CaMn2Ge2 (space group No. 139) | DFT (r2SCAN) | G: 48 GPa | Young's modulus: 116 GPa
scheelite SrWO4 (space group No. 88), (001) slab | DFT (r2SCAN) | surface energy γ: 0.5 J/m^2
AlZr3N2 (space group No. 194) | r²SCAN+rVV10 | ρ_calc: 6.13 g/cm3 | energy above the convex hull of competing phases: 75 meV per atom | energy of cohesion: 6.68 eV per atom | DOS(E_F): 0.47 per eV per atom
Ga8Te12Se3 (space group No. 15) | r²SCAN+rVV10 | ρ_calc: 5.72 g/cm3 | energy above the convex hull of competing phases: -8 meV per atom | energy of cohesion: 3.13 eV per atom
zinc blende AgI | r²SCAN+rVV10 | calculated band gap: 1.8 eV; vs observed: band gap 2.8 eV (zincblende)
BaCa2V2O8 (space group P-3) | r²SCAN+U | magnetic moment per atom: 0.0 μB per atom
Pr3Cu4Sn4 (space group No. 71), (121) slab, slab: large | DFT (r2SCAN) | adsorption energy E_ads of H at the r2SCAN level: -0.578 eV
Sn3WO6 (space group No. 148) | hybrid DFT (HSE06) | calculated min. direct gap: 1.65 eV | ρ_calc: 7.05 g/cm3 | energy above the convex hull of competing phases: 141 meV per atom